Calculated properties

| Compound | Space group | System | Theory | Remark | Substitution energy [eV] |
|---|---|---|---|---|---|
| ZrPtSi | P63mc, #186 | copper incorporated on the platinum sublattice, on 1 of 12 sublattice sites | mBEEF | doubtful: it includes the strain energy of another functional's geometry | 1.9 |
| RhPd4Zn5 | P4/mmm | Cd substituting for Zn (site 1 of 3), 1 in 20 | DFT-HSE06 | doubtful: it includes the strain energy of another functional's geometry | 0.6 |